First-principles data

Calculations on γ-germanium(II) telluride in Pnma ((001) in-plane biaxial strain of +2%) with rVV10 yield a wavenumber of the lowest-lying optical phonon at the Brillouin zone centre (negative if imaginary) of 21.50 cm⁻¹.
With GGA-PBEsol, we obtain for Al2NP in Pmc21 (ε_[010] = -3%, uniaxial) a V/N of 14.5 Å³/atom.
Calculations on Cd2SnSiP4 in I-4 (-1.2% biaxial strain in the (110) plane) with mBEEF yield an elastic strain energy of 3.309 meV per atom and a mean in-plane stress (negative in compression) of -1.718 GPa.
Calculations on Ti2AlC MAX phase with TM yield a mean density of states in a window of roughly ±0.2 eV centred on EF of 0.348 states/eV per atom.
Calculations on the indium aluminum selenide InAl3Se4 in P63mc with HSE06+D3(BJ) yield an elastic stiffness c13 of 12.94 GPa, an elastic stiffness c33 of 46.44 GPa, an elastic stiffness c44 of 11.95 GPa and a νH of 0.252.
Calculations on the Rh-Mn-Al compound Rh2MnAl in P4/mmm with WC yield a net magnetic moment μ of 1.01 μB/atom.
With r²SCAN+D4, we obtain for B7NSb6 in R3 a calculated band-gap energy of 1.36 eV.
With HSE, we obtain for Cu3Si2 in C2/m (remark: doubtful: it includes the strain energy of another functional's geometry) a heat of formation of 0.10 eV atom⁻¹.